DFT results

[DFT (PBEsol)] LiPr2Se3H in Immm: magnetic moment = 0.57 μB/atom
[DFT (PBEsol)] Rb3NbSeTe3 in R3m, -1.2% biaxial strain in the (0001) plane: lowest Γ-point phonon frequency excluding acoustic modes (imaginary reported as negative) = 37.93 cm-1